Simulation summary

1. unfunctionalized TiN(100), ordered monolayer of the sulfonic acid C8H18O3S (R-SO3H → RSO3* + ½ H2, R = octyl): r2SCAN+rVV10 on rev-vdW-DF2 geometries (remark: this kind of calculation missed its lab check) most stable coverage by energy per molecule (among 3.2, 3.74 and 4.48) 3.20 molecules/nm²
2. a-InGaZnO (In:Ga:Zn = 1:3:6), Zn atom (neighbours O at 1.98, 2.02 and 2.04 Å; H at 1.67 Å; nearest metal Zn at 2.86 Å; 1.67 Å from the defect) at an O vacancy holding one H (charge -1; as H on metal; the missing O was bonded to 1 Ga and 3 Zn; nearest metals Zn at 1.5 Å, Ga at 1.7 Å, Zn at 2.0 Å, Zn at 2.3 Å and Ga at 3.4 Å): r²SCAN (remark: such values missed their lab check; a learned potential made the glass; metals trap two of the electrons, and in HSE06 such forms are almost never as stable as charge +1) C_Q(⁶⁷Zn) 25.3 MHz, quadrupolar asymmetry 0.35
3. hydroxylated (-111) surface of monoclinic ZrO2 with 4.5 bridging OH groups per nm², C atom (in C9H17N2O3Zr; bonded to H, 2 C and Zr; one of 5 alike) of the adsorbed product of the step O-Zr(C5H5)(NMe2)2* + O3 → O-Zr(C5H5)(NMe2)(NMeCH2-OOOH)* (earlier: ZrCp(NMe2)3 binds at O-H and loses NMe2 as HNMe2), areal coverage of 0.75 per square nanometer: HSE06 ΔSCF on r2SCAN+rVV10 geometries (remark: its lab check passed, but had no case like this; the product may have lower forms) C 1s binding energy (referenced to the vacuum level of the adsorbate-free surface, calibrated to one measured line) 289.24 eV
4. RuTi [#221], Mg diffusion via vacancies, substitutional on the Ru site, paired with V_Ru: RPBE on r2SCAN geometries (remark: the same calculation in r2SCAN missed its lab check; an upper bound) diffusion activation energy at constant vacancy concentration 3.86 eV